Computed values

Calculations on HfScPdAu3 (Imm2) with PET-OMat-S (machine-learned potential) yield a formation energy from the elements of -0.80 eV per atom.
With rSCAN, we obtain for BeHg3S4 (P-43m) a directionally averaged hole effective mass (harmonic mean) of 0.881 m_0.
With PET-OMat-S (machine-learned potential), we obtain for Ag4CuSi (P4/mmm) a B0 of 82 GPa.
With PET-MAD-S 1.6 (machine-learned potential), we obtain for Ba2SrSc (P4mm) a wavenumber of the lowest-lying optical phonon at the Brillouin zone centre (negative if imaginary) of 46.12 cm^-1.
With r2SCAN, we obtain for PdSn2 (Fm-3m) (remark: doubtful) an electronic density of states near the Fermi level (within about 0.4 eV) of 0.343 states/eV per atom.
With r2SCAN, we obtain for ZnHg3S4 (I-42m) a formation energy from the elements of -0.41 eV per atom.
With PBEsol, we obtain for LaNiCuGa (R3m) (+3% uniaxial strain along [1-100]) a wavenumber of the lowest-lying optical phonon at the Brillouin zone centre (negative if imaginary) of 83.29 cm^-1.
Calculations on SnCSi3 (Cm) with LAK (remark: doubtful: it includes the strain energy of another functional's geometry) yield a mixing energy relative to Sn2Si3 and C2Si3 in the Cm structure of -37.09 meV/atom.
With PBEsol, we obtain for Ir3Ga2Al (P4/mmm) (+0.75% biaxial strain in the (001) plane) an energy relative to the unstrained structure of 1.794 meV/atom and an average in-plane stress (tensile positive) of 2.531 GPa.
Calculations on SrPt2ZnCd (I-4m2) with PBEsol+SOC (remark: doubtful: it includes the strain energy of another functional's geometry) yield a formation energy from the elements of -0.49 eV per atom.
Calculations on WVN (P3m1) with PBEsol yield an electronic density of states near the Fermi level (within about 0.2 eV) of 0.722 states/eV per atom, a ⟨vF⟩ of 4.963 10⁵ m/s, a modulus of rigidity (Hill average) of 122.0 GPa, an E_VRH of 322.4 GPa, a C11 of 466.1 GPa and a C12 of 154.2 GPa.
Calculations on PbZn4S4Te (R3m) with LDA (remark: doubtful: it includes the strain energy of another functional's geometry) yield a formation energy from the elements of -0.59 eV per atom.
Calculations on ZnTlAlSeTe3 (P1) with HSE06 yield a wavenumber of the lowest-lying optical phonon at the Brillouin zone centre (negative if imaginary) of 51.61 cm^-1.
Calculations on Mg2Zr2Au2AgZn (P-4m2) with r2SCAN+SOC yield a V/N of 18.3 A^3/atom.
With HSE06, we obtain for V2MoTe6 (C2/m) a calculated band gap Eg of 0.00 eV.
Calculations on La3Cu (P4/mmm) with HSE06 yield an electronic density of states near the Fermi level (within about 0.2 eV) of 1.116 states/eV per atom and a ⟨vF⟩ of 3.408 10⁵ m/s.
With LAK, we obtain for LaGaAl (Amm2) an electronic density of states near the Fermi level (within about 0.4 eV) of 0.512 states/eV per atom.
With MS-B86bl, we obtain for Li3Lu3Zn2Ag (P-62m) a V/N of 20.4 A^3/atom.
Calculations on TiWNbC3 (P3m1) with WC yield an electronic density of states near the Fermi level (within about 0.2 eV) of 0.376 states/eV per atom.
Calculations on In3Al3NP5 (P3m1) with r2SCAN yield a unit-cell edge length a of 3.916 Å, a length of lattice vector c of 19.26 Å, a ρ of 3.858 g/cm^3, an avg. NN distance rNN of 2.340 Å, a minimum distance from N to its nearest neighbors of 2.169 Å and a longest N–X distance (X = first-shell neighbor) of 2.332 Å.
Calculations on SrZn2P (I-4m2) with r2SCAN yield a calculated band gap Eg of 0.00 eV.
With HISS+SOC, we obtain for Hf3NbCN3 (Amm2) a calculated band gap Eg of 0.00 eV.
With PBEsol, we obtain for Ga4P3N (P63mc) an average lattice thermal conductivity at 300 K of 63.47 W m⁻¹ K⁻¹, a lattice contribution to the thermal conductivity normal to the c axis at 300 K of 59.90 W m⁻¹ K⁻¹, a lattice thermal conductivity in the c direction at 300 K of 70.61 W m⁻¹ K⁻¹ and a direction-averaged lattice contribution to the thermal conductivity at 300 K with every element isotopically pure of 66.87 W m⁻¹ K⁻¹.
With PBEsol, we obtain for Zr2CoNi (P21/m) an electronic density of states near the Fermi level (within about 0.2 eV) of 0.840 states/eV per atom, a modulus of rigidity (Hill average) of 36.82 GPa, an E_VRH of 102.3 GPa, a νH of 0.390, a polycrystalline longitudinal sound velocity of 5.093 km s⁻¹ and an isotropic aggregate VS of 2.166 km s⁻¹.
With r2SCAN, we obtain for W4V2CN5 (P3m1) an electronic density of states near the Fermi level (within about 0.4 eV) of 0.530 states/eV per atom.
With PET-OMat-S (machine-learned potential), we obtain for PbV2O6 (C2/m) a wavenumber of the lowest-lying optical phonon at the Brillouin zone centre (negative if imaginary) of 66.85 cm^-1.
Calculations on CaRh3Sn2 (P6mm) with PBEsol yield a B0 of 120 GPa.
With HSE12s, we obtain for MnP-type PtGe (Pnma) (-3% biaxial strain in the (001) plane) an electronic density of states near the Fermi level (within about 0.2 eV) of 0.198 states/eV per atom, an energy relative to the unstrained structure of 25.18 meV/atom and an average in-plane stress (tensile positive) of -8.609 GPa.
Calculations on Cs3K2AgSb2 (R-3m) with r2SCAN+D4 yield a wavenumber of the lowest-lying optical phonon at the Brillouin zone centre (negative if imaginary) of 35.60 cm^-1, a mean clamped-ion dielectric constant of 6.115 and a direction-averaged n(0) of 2.473.
With SevenNet-0 (machine-learned potential), we obtain for TiNi4Ga (Cmmm) a V/N of 12.8 A^3/atom.
With LDA, we obtain for cubic zirconium carbide (-1% uniaxial strain along [111]) an electronic density of states near the Fermi level (within about 0.2 eV) of 0.155 states/eV per atom and a ⟨vF⟩ of 5.425 10⁵ m/s.
Calculations on InB6P7 (Imm2) with r2SCAN yield a ρ of 3.573 g/cm^3, an avg. NN distance rNN of 2.011 Å, a unit-cell edge length a of 3.266 Å, a lattice constant b of 23.96 Å, a length of lattice vector c of 4.709 Å and an average B-site bond length (4 nearest neighbors) of 1.996 Å.